W substituted for one Mo atom 0.1 Å beneath the Mo/Si-terminated tetragonal MoSi2(110) surface / rev-vdW-DF2 (remark: this method missed its lab check on pure metals) / substitutional energy of W at the Mo site (μ_W and μ_Mo from the pure solids) 0.62 eV / segregation energy E_seg with respect to the same type of site at a depth of 4.6 Å (negative if this site is favoured) 0.19 eV
a-Ga2O3, O vacancy (charge +1; the missing O was bonded to 3 Ga; nearest metals Ga at 1.7 Å, Ga at 1.9 Å, Ga at 2.1 Å, Ga at 3.0 Å and Ga at 3.5 Å) / hybrid DFT (HSE06) (remark: not checked against measurements; a learned potential made the glass) / energy of charge state q minus the mean energy of states q−1 and q+1 (q is never stable when positive) 1.58 eV
ZnTe (space group No. 216), (111) extrinsic stacking fault / LDA on r2SCAN geometries / change in electron potential energy across the fault in the direction of the cation face -0.028 eV
monoclinic HfO2 (space group No. 14), carbon substituting for oxygen (CO), O site with Hf coordination number 3 and average bond distance 2.08 Å, supercell moment 0 μB for charge +4, 1 μB for charge +3, metastable atomic arrangement for charge +4 / HISS (remark: it has rearranged away from the named sites; the host also self-traps holes; such values missed their lab check) / emission linewidth at 0 K for hole capture by the +3 charge state 0.58 eV
amorphous InGaZnO4, Zn atom (bonded to 4 O; 3.95 Å from the defect) at interstitial H (charge -1; as a hydroxyl; nearest metals Zn at 2.2 Å, Zn at 2.4 Å, In at 2.8 Å, Ga at 2.9 Å and Zn at 3.1 Å) / DFT (r2SCAN) (remark: not checked against measurements; a learned potential made the glass; metals trap two of the electrons, and in HSE06 such forms are almost never as stable as charge +1; includes a lasting rearrangement of the glass; without the cell's charged background, about 0.2 eV higher per unit of positive charge; with the core hole its sign may differ) / initial-state Zn 1s core-level shift (CLS) from the mean Zn binding energy in the defect-free film 0.29 eV / initial-state chemical shift of the Zn 1s XPS binding energy from the same atom's defect-free value -0.29 eV
β-Si3N4(0001) with 6.0 NH2 and 6.0 NH per nm², reaction N-H* + Zr(NEtMe)4 → N-Zr(NEtMe)3* + HNEtMe (first ligand exchange), 1.50 nm² cell / rev-vdW-DF2//r2SCAN+rVV10 (remark: r2SCAN+rVV10 missed its lab check on barriers) / barrier height referenced to the adsorbed state 0.76 eV / transition state energy with respect to the isolated reactants 0.08 eV / reverse barrier height with respect to the products in their adsorbed state 0.33 eV
clean (0001) surface of ruthenium, surface Ru atom (bonded to 9 Ru, and to O of the adsorbate; level with the adsorbate-free surface's top heavy atom; one of 3 alike) beside the adsorbed product of the step H2O → OH* + H* (H2O dissociates at a bond to H), θ = 0.99 nm⁻² / r2SCAN on r2SCAN+rVV10 geometries (remark: the product may have lower forms) / Bader effective charge of ruthenium in the ground state 0.13 e / Q_Bader of Ru (final state, incl. core-hole charge) -0.15 e
RuCp2 adsorbed on Si(111), with one H on each top Si atom, coverage 0.87 per nm², intact / r2SCAN+rVV10 (remark: not checked against measurements) / adsorption energy E_ads (negative = exothermic) -0.39 eV
clean TiN(100) surface, ordered monolayer of the phosphonic acid C11H25O3P (R-PO(OH)2 → RPO3H* + ½ H2, R = undecyl), grafting density 3.74 molecules/nm², 1 per simulation cell / r2SCAN+rVV10 on rev-vdW-DF2 geometries (remark: this kind of calculation missed its lab check; such changes were mostly too negative) / work function change upon coating 0.64 eV
SnGaSr (space group No. 194), r2SCAN-optimized geometry / LAK + Boltzmann transport with a constant mean free path (remark: not checked against measurements) / orbital MR (B ⊥ I, Bλ = 100 T nm, three-axis average) 1.1 % / orbital MR (B ⊥ I, Bλ = 1000 T nm, three-axis average) 65 % / longitudinal orbital MR (three-axis average, field × mean free path = 100 T nm) 0.21 % / longitudinal orbital MR (three-axis average, field × mean free path = 1000 T nm) 5.9 %
bare m-WO3(001) surface, ligand transfer O* + SOCl2 → O-SOCl* + Cl*, which hands Cl to a top W atom (originally bonded to 5 O), surface unit cell of 1.08 nm² / transition-state theory on RPBE//r2SCAN+rVV10 (remark: not checked against measurements) / log10 r (r in s⁻¹ per free site) from the gas phase at 1 Torr, 150 °C -16.2 / log10 r (r in s⁻¹ per free site) from the gas phase at 1 Torr, 250 °C -13.1 / log10 r (r in s⁻¹ per free site) from the gas phase at 1 Torr, 350 °C -10.9
C DB (three Si back bonds) with the DB atom replaced by P near the interface of SiO2 on the (0001) and (000-1) faces of 4H-SiC, C-face (000-1) 4H-SiC under study at interface 2 with SiO2, defect depth 0.9 Å in the 4H-SiC / hybrid DFT (HSE06) (remark: one site in one model; shallow levels aren't counted) / thermodynamically stable charge state over the entire 4H-SiC band gap 0.00 e
the reaction CH3NCH2* → CH3NCH* + H* on Co/Si-terminated CoSi(100) / harmonic transition-state theory on optB88-vdW//rev-vdW-DF2 (remark: the same calculation in rev-vdW-DF2 missed its lab check on barriers) / log10(kf/s⁻¹) at 200 °C 8.1 / log10(kf/s⁻¹) at 300 °C 9.1 / log10(kf/s⁻¹) at 400 °C 9.8 / log10 kb (s⁻¹ per site, unit coverages) at 300 °C 10.1 / log10 of the reaction probability per incident gas molecule at 300 °C 0.0
gas-phase dissociation Ta(NtBu)F → Ta(NtBu) + F / r2SCAN-D4//ωB97X-D3(BJ) (remark: not checked against measurements) / BDE(0 K) 6.40 eV
Pt2CuIn (space group P4/mmm) / TASK (remark: not checked against measurements) / ballistic-limit conductance per cross-sectional area, current crossing the (001) plane 0.587 ×10¹⁵ S/m² / ballistic-limit conductance per cross-sectional area, current crossing the (100) plane 0.448 ×10¹⁵ S/m² / ballistic-limit conductance per cross-sectional area, current crossing the (110) plane 0.458 ×10¹⁵ S/m² / ballistic-limit conductance per cross-sectional area, current crossing the (101) plane 0.546 ×10¹⁵ S/m² / ballistic-limit conductance per cross-sectional area, current crossing the (111) plane 0.524 ×10¹⁵ S/m² / orientation-averaged ballistic conductance per unit area 0.509 ×10¹⁵ S/m²
pristine TiN(100) against an amorphous SiO2 surface carrying 4.1 OH groups per nm², initial uptake of MoCl5 after the inhibitor 1-hexyne (100 Pa; a full layer wherever it stays), precursor gas at 10 Pa / transition-state theory on rev-vdW-DF2//r2SCAN+rVV10 (no better than guessing on published processes) (remark: this method missed its lab check on sticking probabilities; first steps on ideal surfaces, not a film's selectivity; one patch of a glass that a learned potential made; the slab has a lower form; this approach missed its lab check on selectivity; uptake on SiO2 may be too low; uptake on TiN(100) is rough) / log10 of the uptake rate on TiN(100) over that on SiO2 at 250 °C -6.9 / log10 of the uptake rate on TiN(100) over that on SiO2 at 400 °C 2.5 / log10 of the uptake rate on TiN(100) over that on SiO2 at 550 °C 2.8
Nb (space group No. 229), silver on the niobium sublattice at the γus configuration for (110) slip by 1/2[1-11] / RPBE on r2SCAN geometries (remark: not checked against measurements) / segregation energy at the site closest to the fault plane (negative = bound) 0.081 eV / minimum segregation energy among sites near the fault, negative if attractive 0.071 eV
gaseous RuOBr4, name: tetrabromooxoruthenium / ωB97M-V//ωB97X-D3(BJ) / spin degeneracy of the electronic ground state 1
cleavage of cyclo[CH(SiH3)CHCHCHCH]* to give C5H5* and SiH3* over Si-terminated PtSi(011) (unit cell with b < a < c) / optB88-vdW//rev-vdW-DF2 (remark: not checked against measurements) / reaction energy for separately adsorbed reactants and products -0.02 eV
vacant O site near the boundary between non-crystalline HfO2 and non-crystalline InGaZnO4, site with 1 Ga, 2 Hf and 1 Zn neighbors in amorphous HfO2, 0.8 Å away from interface 1 / hybrid DFT (HSE06) (remark: one site in one model; shallow levels aren't counted; a nearby site is lower; a lower state of another sort isn't counted; includes a wider rearrangement of the stack; a lower structure may be missing) / thermodynamically stable charge state for all Fermi levels in the gap of amorphous InGaZnO4 2 e
(100) germanium with a 2×1 dimer reconstruction and every dimer atom singly H-terminated, etch step (*Ge)2(*GeH)GeH + H2O(g) → (*Ge)2(*GeH)Ge(OH) + H2(g) (H2O replacing H), 1.28 nm² supercell / r2SCAN+rVV10 (remark: not checked against measurements) / binding energy of the reactant to the surface (negative if bound) -0.26 eV / E(separated products) − E(separated reactants) -0.01 eV / reaction energy from separated reactants to adsorbed products -0.06 eV / energy required to desorb the volatile reaction product 0.06 eV
α-cristobalite SiO2(101) with 4.9 Q3 silanols (single Si-OH) per nm², reaction B-O-H* + HfCl4 → B-O-HfCl3* + HCl (next cycle's ligand exchange; following O-H* + BCl3 → O-BCl2* + HCl and then O-BCl2* + H2O → O-BCl(OH)* + HCl and then O-BCl(OH)* + H2O → O-B(OH)2* + HCl; the grafted B is bonded to one O of the surface), surface cell area 1.63 nm² / r2SCAN+rVV10 / R(H-Cl) in the transition-state geometry, new bond 1.42 Å / R(Hf-O) in the transition-state geometry, new bond 2.08 Å / TS bond length of the O–H bond that is cleaved 1.44 Å / TS bond length of the Hf–Cl bond that is cleaved 2.71 Å / lower limit of the transition-state imaginary frequency 388 cm^-1
amorphous 1:3:2 indium-gallium-zinc oxide, In atom (neighbours O at 2.04, 2.10, 2.14, 2.15 and 2.23 Å; nearest metal Ga at 3.01 Å; 4.62 Å from the defect) at an O vacancy (charge +1; the missing O was bonded to 1 In and 2 Ga; nearest metals Ga at 1.8 Å, Ga at 1.8 Å, In at 2.5 Å, Ga at 3.0 Å and Zn at 3.2 Å) / LAK on r2SCAN geometries (remark: a learned potential made the glass; this form is never the stable one in HSE06) / s-projected atomic spin population (PAW sphere) 0.001 electrons / p-projected spin density integrated over the atomic PAW sphere 0.001 electrons / d contribution to the atomic spin moment inside the PAW sphere 0.001 electrons
amorphous Si40C44H60 (SiC:H, [H] = 42 at.%), one HF molecule, closest guest–host pair H···H at 1.30 Å, in one cell's bottleneck centred 1.68 Å from the nearest atom of the glass without the guest / r2SCAN+rVV10 (remark: not checked against measurements; the glass is a bond-switching model) / activation energy for permeation, from the gas phase to the top of the easiest path through the glass 0.30 eV / bottleneck energy of the easiest diffusion path through the glass, relative to the most stable site 0.76 eV / ZPE-corrected minus uncorrected permeation barrier 0.05 eV
aqueous cleavage of the As-O bond of As(OH)2-OAs(OH)2 (a cluster model of the native oxide of a III-V compound of As) by H3PO4, direct reaction in 1 M etchant without forming an adduct, 3 extra explicit solvent waters / ωB97M-V/SMD//B3LYP-D4 (remark: this method missed its lab check) / Gibbs free energy of the reactant complex relative to the separated reactants at 25 °C 34.8 kJ/mol / Gibbs energy of the transition state relative to the separated reactants (As-O forms and As-O breaks, 25 °C) 59.5 kJ/mol / Gibbs energy ΔG of the post-reactive complex relative to the reactants at infinite separation (25 °C) 16.1 kJ/mol
gaseous GaEtCl2, name: dichloro(ethyl)gallium / PBE0-D3(BJ)//ωB97X-D3(BJ) (remark: not checked against measurements) / adiabatic IP 9.54 eV / electron affinity E(optimized neutral) − E(optimized anion) 1.16 eV / anion vertical detachment energy 2.31 eV
second transition state in the aqueous cleavage of the Si-N bond of Si(OH)3-NH2 (a cluster model of silicon nitride) by water (helped by acetic acid), 3 further explicit waters, etchant at 1 mol/L, associative path; at this point: Si-N breaks / ωB97M-V/SMD//B3LYP-D4 / Wiberg bond order between the central Si and the leaving N 0.18 / IAO partial charge of the central Si 1.90 e / IAO charge on the leaving N -0.81 e
bare tungsten(110), MoOF4 adsorbed on a full inhibitor layer of acetic acid (bound by AcOH → C2H3O2* + ½ H2; 7.4 per nm²), 1.48 nm² surface unit cell / transition-state theory on r2SCAN+rVV10 (remark: not checked against measurements; each molecule is taken to wait as the bound ion; the adsorbed precursor is ionized, so this holds only at about one per cell; with estimated vibrations) / activation energy for molecular desorption from the Arrhenius equation at 400 °C 1.35 eV / base-10 logarithm of the Arrhenius A factor for non-dissociative desorption in s⁻¹ at 400 °C 15.9 / 250 °C rate constant for desorption as the intact molecule, as log10(k/s⁻¹) 2.9 / 400 °C rate constant for desorption as the intact molecule, as log10(k/s⁻¹) 5.8 / 550 °C rate constant for desorption as the intact molecule, as log10(k/s⁻¹) 7.6
gas-phase reaction Zr(NEt2)4 + NH3 → Zr(NH2)(NEt2)3 + HNEt2 / transition-state theory on ωB97M(2)//PBE0-D3(BJ) (remark: not checked against measurements; the barrier from the reactants' complex may be much higher) / log10 of the pseudo-first-order rate constant in s⁻¹ at 100 Pa of co-reactant and 200 °C -1.5 / log10 of the pseudo-first-order rate constant in s⁻¹ at 100 Pa of co-reactant and 300 °C -0.9 / log10 of the pseudo-first-order rate constant in s⁻¹ at 100 Pa of co-reactant and 400 °C -0.5
Hf-doped layered hexagonal Al0.75Sc0.25N with charge-compensating cation vacancies (Hf on 6.25%, vacancies on 2.08% of cation sites), layers held flat, fully relaxed, single Al32Sc12Hf3N48 SQS / DFT (PBEsol) (remark: not checked against measurements) / unit-cell parameter a 3.430 Å / lattice constant c 4.287 Å
zb-AlN:Lu with Lu on 41.7% of cation sites, fully relaxed, single Al28Lu20N48 SQS / DFT (PBEsol) (remark: not checked against measurements) / unit-cell parameter a 4.666 Å
regular Zn-O bonding site near the all-amorphous interface of HfO2 on InGaZn4O7, 0.2 Å into the amorphous HfO2 from interface 1, total charge 0, reaction: among the atoms of Zn-O + H2O, a step that breaks O-Hf and O-H and forms Ga-O, Zn-O, Zn-O, O-Hf and O-H / DFT (r2SCAN) (remark: one path at one site in one model; not checked against measurements) / relative energy of the initial state (zero: separated neutral site and H2O gas molecule) -0.26 eV